DFT results

amorphous hydrogenated silicon carbonitride (a-SiCN:H) containing 21 at.% hydrogen (Si46N32C26H28 model), one HCl molecule, at one cell's bottleneck, in a ring of 11 Si, 5 C and 6 N atoms, centred 1.77 Å from the nearest atom of the undisturbed glass, closest contact H to H 1.42 Å by r²SCAN+rVV10 (remark: not checked against measurements; the glass is a bond-switching model; for the intact gas, which may also react with the glass) -> percolation barrier for permeation through the glass, measured from the free gas 0.84 eV, ZPVE contribution to the permeation energy barrier 0.05 eV
atomic O adsorbed on hydroxylated tetragonal SrTiO3(001), SrO-ended, with 3.3 OH that bridge two Sr and 3.3 lattice OH per nm², coverage 0.83 per nm² by rev-vdW-DF2//r²SCAN+rVV10 (remark: not checked against measurements; the real surface's reconstruction is left out; the surface is metastable, as it has a lower form; a bond of the surface opens) -> ΔE_ads (negative means binding) -2.95 eV, adsorption energy with respect to 1/2 O2(g) 0.13 eV
Mg atom occupying an Ti site in amorphous TiN, mean over sites by RPBE on r²SCAN geometries (remark: not checked against measurements; a learned potential made the glass) -> substitutional formation energy referenced to bulk Mg and bulk Ti 1.28 eV
SiCl4 adsorbed on AlN(0001), with OH on three in four of the top Al atoms and H2O on the rest, coverage 1.00 per nm², intact by ωB97M-V//r²SCAN+rVV10 (remark: not checked against measurements; partly dissociated, with a bond stretched by over 18%; the slab has an unscreened polarization field; the surface is metastable, as it has a lower form; a bond of the surface opens) -> ΔE_ads (negative means binding) -0.51 eV
reaction (Cp)* → CHCHCHCHCH* on Si-terminated C49-TiSi2(021) (axes a < c < b) by RPBE//rev-vdW-DF2 (remark: not checked against measurements) -> reaction energy relative to isolated adsorbed species, without coadsorbate interactions 0.16 eV
bare Mo(110) slab, inhibitor layer of bis(dimethylamino)dimethylsilane (bound by SiMe2(NMe2)2 → SiC6H17N2* + ½ H2), 1.54 nm² cell by r²SCAN+rVV10 (remark: this method missed its lab check on layers' densities and losses) -> incremental reaction energy per molecule from 0 to 0.7 molecules per nm² -2.08 eV, incremental reaction energy per molecule from 0.7 to 1.3 molecules per nm² -1.49 eV
amorphous phase of In-Ga-Zn-O with 5:1:3 cation stoichiometry, O atom (bonded to 1 In, 1 Ga and 2 Zn; 3.75 Å from the defect) at interstitial H (charge -1; as a hydroxyl; nearest metals Ga at 2.4 Å, Ga at 2.6 Å, Zn at 2.6 Å, In at 2.7 Å and In at 2.8 Å) by HSE06 on r²SCAN geometries (remark: such values missed their lab check; a learned potential made the glass; it may ionize in a larger cell; metals trap two of the electrons, and in HSE06 such forms are almost never as stable as charge +1; includes a lasting rearrangement of the glass) -> ¹⁷O quadrupole coupling constant (C_Q) -2.59 MHz
RhSi (Pnma, orthorhombic), B interstitial defect (B_i) by GGA-PBEsol (remark: not checked against measurements) -> formation energy relative to the most stable B site in the extreme Rh-rich limit, where a native defect has zero formation energy 1.70 eV, formation energy relative to the most stable B site in the extreme Si-rich limit, where a native defect has zero formation energy 0.00 eV, defect formation energy relative to the lowest-energy B site, with chemical potentials halfway between their extremes 0.20 eV
amorphous Al2O3 with 7.2 OH per nm², reaction [C8H17S]* + Mo(CO)6 → [C8H17S]Mo(CO)5* + CO at a full inhibitor layer of 1-octanethiol (bound by OctSH + OH* → C8H17S* + H2O; 4.5 per nm²), less one molecule per cell,, 1.11 nm² cell, gas at 10 Pa by transition-state theory on ωB97M-V//r²SCAN+rVV10 (remark: not checked against measurements; an unconfirmed saddle; one patch of a glass that a learned potential made; the slab has a lower form; with estimated vibrations) -> lg(r_net / s⁻¹) per site, competing pathways excluded, T = 150 °C -27.8, lg(r_net / s⁻¹) per site, competing pathways excluded, T = 250 °C -22.6, lg(r_net / s⁻¹) per site, competing pathways excluded, T = 350 °C -19.0
gaseous Hf(EtCp)⁻, triplet, anion of: (ethylcyclopentadienyl)hafnium by r²SCAN-D4//ωB97X-D3(BJ) (remark: a ground state's spin is unsure) -> triplet-to-singlet electronic energy change 0.32 eV
quartz (SiO2) (P3221, trigonal), Zr–vacancy defect pair (Zr_Si–V_O), charge -1, spin 1/2, about C1 symmetry, nucleus: O with 2 Si at 1.60 to 1.62 Å, 3.63 Å from the atom with the most spin by HSE -> ¹⁷O Fermi contact term -6.46 MHz, anisotropic part b of the ¹⁷O hyperfine interaction (A∥ = a_iso + 2b) -0.75 MHz, oxygen-17 quadrupole coupling constant (QCC) -5.38 MHz, η 0.14, net spin within the atom's Voronoi cell 0.023 electrons, s contribution to the site's PAW-sphere spin magnetisation 0.001 electrons
monoclinic HfO2, space group P21/c, with Al on 12.5% and Ta on 12.5% of cation sites, stress-free, one quasi-random Hf24Al4Ta4O64 cell by r²SCAN+rVV10 -> mass density ρ 9.580 g/cc, effective polar optical phonon frequency 341 cm-1